Calculated properties

monoclinic titanium tantalum carbide (Ti5TaC3) (space group C2/m) | r2SCAN meta-GGA | E_form: -0.73 eV/atom
orthorhombic Ni-Pt-Sn compound NiPt3Sn (space group Pnma) | r2SCAN meta-GGA | average volume per atom: 15.4 Å³/atom
LaMg9Ga3 (space group C2/m) | r2SCAN meta-GGA | main component V_zz of the EFG tensor at La: -4.63 ×10²¹ V/m² | quadrupole asymmetry parameter for lanthanum: 0.19 | unsigned quadrupole coupling constant (QCC) of La: 23.1 MHz | La NQR frequency ν_NQR (highest line): 4.93 MHz
orthorhombic MnAsO4 (space group Pnc2) | r2SCAN+U | minimum As–O interatomic distance: 1.82 Å | minimum Mn–O interatomic distance: 1.92 Å
rhombohedral gallium bromide (GaBr2) (space group R3c) | r2SCAN+rVV10 | energy above the hull (EAH): 24 meV atom⁻¹ | cohesion energy: 2.81 eV/atom | calculated density: 4.12 g/cc; vs observed: GaBr2 (phase not stated): density 3.471 g/cm³
orthorhombic MgNiVO(PO4)2 (space group Pnma) | r2SCAN+U shifted to the HSE06 gap | refractive index along the a axis at 589 nm: 1.82 | index of refraction along b at a wavelength of 589 nm: 1.76 | c-axis refractive index at 589 nm: 1.86
monoclinic Sr-Ni-Ga compound Sr2NiGa2 (space group C2/m) | r2SCAN meta-GGA | mean atoms-in-molecules (AIM) basin volume for Sr: 21.6 Å3 | mean atoms-in-molecules (AIM) basin volume for Ni: 21.8 Å3 | mean atoms-in-molecules (AIM) basin volume for Ga: 30.3 Å3
Sr3Ag2Sn4 (space group C2/m) | r2SCAN meta-GGA | D(E_F) with spin-orbit interaction: 0.54 per eV per atom